{"compound": "Yb2La2Te5", "space_group": "Pnma", "method": "r²SCAN+rVV10", "remark": "the magnetic order is undecided", "largest local moment [μB]": 0.12, "volume magnetization μ_0M [T]": 0.01, "magnitude of the spin polarization at the Fermi level [%]": 68, "energy by which FM order is favored over the best competing order [meV per magnetic atom]": 2}